Computed values

According to r2SCAN, La11LuZn11GeSi12 (P-6m2, no. 187) has a density of 5.88 g/cc, a formation energy with respect to competing phases of 19 meV/atom, an E_coh per atom of 4.15 eV atom⁻¹ and a Fermi-level density of states of 0.48 per eV per atom.
At the r²SCAN+rVV10 level, TiPtSi (F-43m) shows a density of 8.97 g/cc, a formation energy with respect to competing phases of 35 meV/atom and an E_coh per atom of 6.32 eV atom⁻¹.
At the r²SCAN+rVV10 level, LiAl2O2N (Cmc2_1, no. 36) shows a density of 2.94 g/cc, a formation energy with respect to competing phases of 33 meV/atom and an E_coh per atom of 5.80 eV atom⁻¹.
At the r2SCAN level, Zr5Hg4C4 (P-3m1, no. 164) shows a density of 9.72 g/cc, a formation energy with respect to competing phases of 15 meV/atom, an E_coh per atom of 5.35 eV atom⁻¹ and a Fermi-level density of states of 0.36 per eV per atom.
According to r2SCAN, Zn3BeAl8O16 (P-4m2, no. 115) has a density of 4.41 g/cc, a formation energy with respect to competing phases of 25 meV/atom and an E_coh per atom of 5.90 eV atom⁻¹.
At the r2SCAN level, MgRuSi (P-62m) shows a density of 5.88 g/cc, a formation energy with respect to competing phases of 65 meV/atom, an E_coh per atom of 4.68 eV atom⁻¹ and a Fermi-level density of states of 0.41 per eV per atom.
According to r2SCAN, Ca2Pd7ZnP3 (I-4m2) has a density of 7.52 g/cc, a formation energy with respect to competing phases of -11 meV/atom, an E_coh per atom of 4.26 eV atom⁻¹ and a Fermi-level density of states of 0.32 per eV per atom.
At the r²SCAN+D4 level, ScTe2 (P-3m1, no. 164) shows a density of 5.45 g/cc and a Fermi-level density of states of 0.60 per eV per atom.
According to r2SCAN, ordered ZrSe1.5S1.5 (Pm, no. 6) has a density of 4.63 g/cc, a formation energy with respect to competing phases of 0 meV/atom and an E_coh per atom of 4.82 eV atom⁻¹.
At the r2SCAN level, MnRh3IrGa3 (Fd-3m, no. 227) shows a density of 11.62 g/cc, a formation energy with respect to competing phases of 0 meV/atom, an E_coh per atom of 5.08 eV atom⁻¹ and a Fermi-level density of states of 0.16 per eV per atom.
According to r²SCAN+rVV10, ZnGaIO6 (P312) has a density of 6.55 g/cc, a formation energy with respect to competing phases of 101 meV/atom and an E_coh per atom of 3.64 eV atom⁻¹.
At the r2SCAN level, RuTaO4 (P2_12_12, no. 18) shows a density of 8.67 g/cc, a formation energy with respect to competing phases of 62 meV/atom and an E_coh per atom of 6.43 eV atom⁻¹.